Formula & Space group & System & Method & Remark & Total spin magnetic moment of the cell [μ_B] & Largest local magnetic moment (spin contribution) [μ_B] \\
\hline
ordered AlP0.375As0.625 & R3m & neutral Al vacancy defect (site 8 of 8), 48-atom cell & PBE+D3(BJ) & doubtful: the moment doesn't fit the electron count, so bands are partly filled on this k-mesh & 1.211 & 0.105 \\